PBE+D3(BJ) gives Sn7ZnO8 (Pmm2) (-1.5% biaxial strain in the (001) plane, other dimensions held) an electron effective mass of 0.36 m0. rev-vdW-DF2 predicts that WTaS4 (P-6m2) (at 1.5 GPa) has a density of electronic states g(E) within roughly 0.2 eV on either side of the Fermi level of 0.391 states/eV per atom. MACE-MPA-0 (machine-learned potential) gives WTaO4 (I-4m2) (at 12 GPa, started as I-4m2) an average volume per atom of 12 Å³ per atom. DFT (PBE) gives Hg4Sb (R-3m) (at 4.5 GPa) a calculated bandgap energy of 0.0 eV.